{"compound": "BN (boron nitride)", "space_group": "F-43m", "system": "(111) surface plane, 18.8 Å slab, with a stepped cut in a cell of 5.11 × 5.11 Å at 60°, on one of the slab's two faces, for the N atom 0.17 Å below the outermost atom", "method": "r2SCAN meta-GGA", "remark": "may depend on the slab's thickness; the slab has begun to turn into another phase", "Bader charge [e]": -2.23, "minimum N-B distance [angstrom]": 1.426}
{"compound": "BeSe (beryllium selenide)", "space_group": "F-43m", "system": "(111) surface plane, 20.9 Å slab, with a stepped cut in a cell of 7.31 × 7.31 Å at 60°, on one of the slab's two faces, for the Se atom 0.08 Å below the outermost atom", "method": "r2SCAN meta-GGA", "remark": "may depend on the slab's thickness", "Bader charge [e]": -1.59, "minimum Se-Be distance [angstrom]": 2.107}
{"compound": "LiF (lithium fluoride)", "space_group": "Fm-3m", "system": "(210) surface plane, 16.1 Å slab, cut between atomic planes 0.89 Å apart, with Li and F outermost on both sides, reconstructed in a cell of 3.99 × 8.92 Å, for the Li atom 0.11 Å below the outermost atom", "method": "r2SCAN meta-GGA", "Bader charge [e]": 0.92, "minimum Li-F distance [angstrom]": 1.876}
{"compound": "MoC (molybdenum monocarbide)", "space_group": "P-6m2", "system": "(10-10) surface plane, WC-type structure, 17.7 Å slab, with a stepped cut in a cell of 5.64 × 5.82 Å, on one of the slab's two faces, for the C atom 1.43 Å below the outermost atom", "method": "r2SCAN meta-GGA", "Bader charge [e]": -1.37, "minimum C-Mo distance [angstrom]": 2.173}
{"compound": "TiO2 (titania)", "space_group": "P4_2/mnm", "system": "(101) surface plane, rutile-type structure, 17.4 Å slab, cut between atomic planes 0.97 Å apart, with O outermost on both sides, reconstructed in a cell of 5.46 × 9.19 Å, for the Ti atom 0.95 Å below the outermost atom", "method": "r2SCAN meta-GGA", "remark": "may depend on the slab's thickness", "Bader charge [e]": 2.27, "minimum Ti-O distance [angstrom]": 1.778}
{"compound": "Nb", "space_group": "Im-3m", "system": "(211) surface, 16.2 Å slab, with a stepped cut in a cell of 2.86 × 9.34 Å, for the Nb atom 2.35 Å below the outermost atom", "method": "r2SCAN meta-GGA", "remark": "r2SCAN probably overstates the clean faces' magnetism", "Bader charge [e]": -0.06, "shortest Nb-Nb interatomic distance [angstrom]": 2.844}
{"compound": "CaO (quicklime)", "space_group": "Fm-3m", "system": "(211) surface plane, 15.6 Å slab, with a stepped cut in a cell of 6.78 × 8.30 Å, for the outermost Ca atom", "method": "r2SCAN meta-GGA", "Bader charge [e]": 1.47, "minimum Ca-O distance [angstrom]": 2.104}
{"compound": "AlN (aluminum nitride)", "space_group": "F-43m", "system": "(111) surface plane, 20.2 Å slab, with a stepped cut in a cell of 6.18 × 6.18 Å at 60°, on one of the slab's two faces, for the N atom 1.00 Å below the outermost atom", "method": "r2SCAN meta-GGA", "remark": "may depend on the slab's thickness", "Bader charge [e]": -2.35, "minimum N-Al distance [angstrom]": 1.776}